Computed values

MgCd₂S₂Te (P3m1) by PBEsol => bulk elastic modulus 50 GPa
Tl₂Al₂TeSe₃ (P3m1) by MACE-MPA-0 (machine-learned potential) => bulk elastic modulus 37 GPa
InPtZrLi (F4̄3m) by vdW-DF3-opt2 => bulk elastic modulus 127 GPa
Sc₃Sb₂Se (Immm) by PET-OMAD-S (machine-learned potential) => bulk elastic modulus 78 GPa